Calculated properties

HSE gives the (10-10) GaCo₃Fe₂ surface [P-3m1, No. 164] (10.3 Å thick film) a magnetic moment of 1.86 Bohr magnetons per atom.
HSE gives the (10-10) AlNiGd surface [P-62m, No. 189] (17.7 Å thick film) a magnetic moment of 2.49 Bohr magnetons per atom.
GGA-PBEsol predicts that a (101) slab of Ga₂Co₄Mn₂C (slab thickness of about 8 Å, surface indexed in the ordered cell) has a magnetic moment of 0.91 Bohr magnetons per atom.
HSEsol gives Al₃U [Pm-3m, No. 221] (remark: not the ground state) a magnetic moment of 0.71 Bohr magnetons per atom.
HSE gives the (100) surface of SrRhCoAs2 [I-4m2] (3.9 Å film) a magnetic moment of 0.40 Bohr magnetons per atom.
v2-sregTM gives Pb₂Fe₃Ge [P-6m2, No. 187] a magnetic moment of 1.07 Bohr magnetons per atom.
HSE predicts that YPt2Ni3 [P6/mmm] (remark: doubtful: the run may have ended in a false, metastable or unconverged electronic or spin state) has a magnetic moment of 0.40 Bohr magnetons per atom.
optB86b-vdW gives CoPtNi2 [I4/mmm] a magnetic moment of 0.84 Bohr magnetons per atom.
r²SCAN gives the (11-20) Cu₃Ni₂Pt surface [P3m1, No. 156] (6.5 Å thick film) a magnetic moment of 0.32 Bohr magnetons per atom.
PBEsol+U gives NiZn₂MgO₄ [Cmmm, No. 65] a magnetic moment of 0.25 Bohr magnetons per atom.
GGA-PBEsol predicts that Ni4CuAg [P-1] has a magnetic moment of 0.29 Bohr magnetons per atom.
r²SCAN gives the (11-20) surface of FePd3 [R-3m] (8.2 Å film) a magnetic moment of 1.05 Bohr magnetons per atom.
HISS predicts that the (11-20) MnScCsBr₆ surface [P312, No. 149] (13.6 Å thick film) has a magnetic moment of 0.56 Bohr magnetons per atom.
r²SCAN gives the (111) surface of Pu3Ga [Pm-3m] (5.1 Å film) (remark: not the ground state) a magnetic moment of 4.42 Bohr magnetons per atom.
PBEsol+SOC predicts that a two-dimensional (2D) nanosheet of FeTaTe₂ [P3m1, No. 156] (2 monolayers) has a magnetic moment of 0.20 Bohr magnetons per atom.
LDA predicts that the (110) NiPt₄ surface [I4/m, No. 87] (4.3 Å thick film) has a magnetic moment of 0.36 Bohr magnetons per atom.
HISS predicts that SnPdU [P6₃/mmc, No. 194] has a magnetic moment of 1.01 Bohr magnetons per atom.
r²SCAN gives the (100) Cu₂Ni₃Co₂ surface [I4mm, No. 107] (4.9 Å thick film) a magnetic moment of 0.87 Bohr magnetons per atom.
r²SCAN predicts that the (100) Co₂Ir surface [C2/m, No. 12] (8.9 Å thick film) has a magnetic moment of 1.60 Bohr magnetons per atom.
r²SCAN gives the (110) AlFeRuTa surface [F-43m, No. 216] (4.2 Å thick film) a magnetic moment of 0.43 Bohr magnetons per atom.
r²SCAN predicts that the (001) surface of Ti6MoCo5 [Immm] (12.6 Å film) (remark: doubtful) has a magnetic moment of 0.14 Bohr magnetons per atom.
HSE predicts that a (100) slab of Pt₈Fe (~8 Å thick ({110} of the parent cubic lattice), outermost Pt replaced by Pd) has a magnetic moment of 0.77 Bohr magnetons per atom.
GGA-PBEsol predicts that the (110) Al₄CoIr₅ surface [P4/mmm, No. 123] (6.3 Å thick film) has a magnetic moment of 0.27 Bohr magnetons per atom.
LDA predicts that the (110) Cr₂Mg₂O₇ surface [C2/m, No. 12] (4.9 Å thick film) has a magnetic moment of 0.18 Bohr magnetons per atom.
GGA-PBEsol gives the (110) ZnCo₂Ge surface [P4/mmm, No. 123] (4.0 Å thick film) a magnetic moment of 0.38 Bohr magnetons per atom.
HSE gives the (110) surface of ScHfCuGa [F-43m] (4.6 Å film) a magnetic moment of 0.26 Bohr magnetons per atom.
GGA-PBEsol predicts that InIr₂O₆ [P-31m, No. 162] (remark: doubtful: the cell's symmetry or starting geometry may have kept it from a lower structure) has a magnetic moment of 0.10 Bohr magnetons per atom.
r²SCAN gives the (110) surface of TiVCrMn [F-43m] (6.2 Å film) (remark: doubtful) a magnetic moment of 0.63 Bohr magnetons per atom.
r²SCAN predicts that a (10-11) film of Mn3Sn2 (about 9 Å thick, with Pb for the outermost Sn) (remark: doubtful: the result may owe much to the strain of another method's geometry) has a magnetic moment of 1.65 Bohr magnetons per atom.
PBEsol+U gives CuNaKRbF₆ [F-43m, No. 216] a magnetic moment of 0.20 Bohr magnetons per atom.
vdW-DF-cx predicts that a (110) film of MnPtCuAl (about 11 Å thick) has a magnetic moment of 0.96 Bohr magnetons per atom.
GGA-PBEsol gives the (001) Al₄MoTi surface [Imma, No. 74] (12.1 Å thick film) a magnetic moment of 0.00 Bohr magnetons per atom.